Calculated properties

| Crystal | System | Functional | Remark | Result |
|---|---|---|---|---|
| wurtzite Al0.75Sc0.25N with Y on 2.08% of the cation sites | stress-free, one quasi-random Al35Sc12YN48 cell | r2SCAN | not checked against measurements | unit-cell parameter a 3.236 Å; c lattice parameter 5.030 Å |
| polar orthorhombic (Pca21) Hf0.5Zr0.5O2 with Ga on 6.25% of the cation sites and compensating vacancies on 1.56% of the O sites | (111) film at +1% biaxial strain, one quasi-random Hf15Zr15Ga2O63 cell | LDA | not checked against measurements | unit-cell parameter a 5.211 Å; unit-cell dimension along the b axis 4.999 Å; c lattice parameter 5.021 Å |